We ran r²SCAN-D4//ωB97X-D3(BJ) on S atom loss from gaseous TeS2 to form TeS (remark: not checked against measurements) and found that its bond dissociation energy at 0 K is 2.66 eV.
When the gas-phase dissociation Hf(NMe2)2(OH)2 → Hf(NMe2)(OH)2 + NMe2 is calculated with B2GP-PLYP-D3(BJ)//ωB97X-D3(BJ) (remark: not checked against measurements), the bond dissociation energy at 0 K is 4.03 eV.
When the gas-phase dissociation Al(iPr)3 → Al(iPr)2 + iPr is calculated with B2GP-PLYP-D3(BJ)//ωB97X-D3(BJ) (remark: not checked against measurements), the bond dissociation energy at 0 K is 2.96 eV.
We ran B2GP-PLYP-D3(BJ)//ωB97X-D3(BJ) on the gas-phase dissociation AlMe2(SMe) → AlMe(SMe) + CH3 (remark: not checked against measurements) and found that its bond dissociation energy at 0 K is 3.40 eV.